Simulation summary

Crystal  Space group  Theory  Result  measured
Ba16CrMn7O32  C2/m  r2SCANh  crystal density 6.43 g/cm^3; E_hull (compound itself excluded from the hull) 38 meV per atom  -
La2Ni7  R-3m  r²SCAN  crystal density 8.67 g/cm^3; E_hull (compound itself excluded from the hull) -1 meV per atom; energy of cohesion 4.75 eV atom⁻¹; density of states at the Fermi level 0.66 per eV per atom  La2Ni7 (Ce2Ni7 type, P63/mmc): density 8.345 g/cm³ (single crystal, 293 K, X-ray density, single-crystal X-ray diffraction)
AlCuSTe  Cc  r²SCAN  crystal density 4.62 g/cm^3; E_hull (compound itself excluded from the hull) 45 meV per atom; energy of cohesion 3.83 eV atom⁻¹  -
olivine-type Mg2SiS4  Pnma  r²SCAN  crystal density 2.43 g/cm^3; E_hull (compound itself excluded from the hull) -44 meV per atom; energy of cohesion 4.17 eV atom⁻¹  -
Mg2N3P  Cc  r²SCAN  crystal density 3.09 g/cm^3; E_hull (compound itself excluded from the hull) 85 meV per atom; energy of cohesion 4.57 eV atom⁻¹  -
BeHg2Te3  Cc  r²SCAN  crystal density 7.21 g/cm^3; E_hull (compound itself excluded from the hull) 23 meV per atom; energy of cohesion 2.19 eV atom⁻¹  -
δ-MoN  P63mc  r²SCAN  crystal density 9.09 g/cm^3; E_hull (compound itself excluded from the hull) 32 meV per atom; energy of cohesion 5.71 eV atom⁻¹; density of states at the Fermi level 0.34 per eV per atom  MoN (hexagonal): density 9.18 g/cm³ (theoretical density)
Si2BP  I212121  r²SCAN  crystal density 2.65 g/cm^3; E_hull (compound itself excluded from the hull) 136 meV per atom; energy of cohesion 4.83 eV atom⁻¹  -
Ca3Mo2O7  Cmc21  r²SCAN  crystal density 4.67 g/cm^3; E_hull (compound itself excluded from the hull) 44 meV per atom; energy of cohesion 5.82 eV atom⁻¹  -
Al8Fe4Zr  I4/mmm  r²SCAN  crystal density 4.81 g/cm^3; E_hull (compound itself excluded from the hull) -30 meV per atom; energy of cohesion 4.46 eV atom⁻¹; density of states at the Fermi level 0.42 per eV per atom  -
IrS32Ti15  R3m  r²SCAN  crystal density 3.44 g/cm^3; E_hull (compound itself excluded from the hull) 32 meV per atom; energy of cohesion 4.99 eV atom⁻¹; density of states at the Fermi level 0.19 per eV per atom  -
B2LaPt6  R-3m  r²SCAN  crystal density 15.57 g/cm^3; E_hull (compound itself excluded from the hull) 28 meV per atom; energy of cohesion 6.33 eV atom⁻¹; density of states at the Fermi level 0.34 per eV per atom  -
alpha-ThSi2-type LaSi2  -  r²SCAN  crystal density 4.94 g/cm^3; E_hull (compound itself excluded from the hull) -14 meV per atom; energy of cohesion 5.13 eV atom⁻¹; density of states at the Fermi level 0.44 per eV per atom  density 5.1 g/cm³
ordered HgTe0.875S0.125  F-43m  r2SCAN+rVV10  crystal density 7.83 g/cm^3; E_hull (compound itself excluded from the hull) 21 meV per atom; energy of cohesion 1.81 eV atom⁻¹; density of states at the Fermi level 0.01 per eV per atom  -
La2ScSi2  P4/mbm  r²SCAN  crystal density 4.93 g/cm^3; E_hull (compound itself excluded from the hull) 16 meV per atom; energy of cohesion 4.99 eV atom⁻¹; density of states at the Fermi level 0.75 per eV per atom  -
Tb4TeSe3  P63/mmc  r2SCAN+rVV10  crystal density 8.33 g/cm^3; E_hull (compound itself excluded from the hull) -3 meV per atom; density of states at the Fermi level 0.35 per eV per atom  -
HfNi2  I4/mmm  r²SCAN  crystal density 11.82 g/cm^3; E_hull (compound itself excluded from the hull) 124 meV per atom; energy of cohesion 5.60 eV atom⁻¹; density of states at the Fermi level 0.78 per eV per atom  -
Au2Ca3Pb3  P-62m  r²SCAN  crystal density 8.88 g/cm^3; E_hull (compound itself excluded from the hull) 3 meV per atom; energy of cohesion 3.36 eV atom⁻¹; density of states at the Fermi level 0.46 per eV per atom  -
Zr3SnN2  P63/mmc  r²SCAN  crystal density 7.54 g/cm^3; E_hull (compound itself excluded from the hull) 41 meV per atom; energy of cohesion 6.43 eV atom⁻¹; density of states at the Fermi level 0.29 per eV per atom  -
Ba3NaO6Sb  R-3c  r2SCAN+rVV10  crystal density 6.02 g/cm^3; E_hull (compound itself excluded from the hull) -105 meV per atom; energy of cohesion 5.11 eV atom⁻¹  -
B12Pa  Fm-3m  r²SCAN  crystal density 5.69 g/cm^3; E_hull (compound itself excluded from the hull) -58 meV per atom; energy of cohesion 6.51 eV atom⁻¹; density of states at the Fermi level 0.28 per eV per atom  -
Pd8Ge2Sb  C2/m  r²SCAN  crystal density 10.73 g/cm^3; E_hull (compound itself excluded from the hull) 13 meV per atom; energy of cohesion 4.37 eV atom⁻¹; density of states at the Fermi level 0.40 per eV per atom  -
trirutile-type NiO6Ta2  -  r2SCAN+U+rVV10  crystal density 8.48 g/cm^3; E_hull (compound itself excluded from the hull) -34 meV per atom  -
Gd2N3Zr2  C2/m  r²SCAN  crystal density 8.05 g/cm^3; E_hull (compound itself excluded from the hull) 41 meV per atom; energy of cohesion 6.43 eV atom⁻¹; density of states at the Fermi level 0.28 per eV per atom  -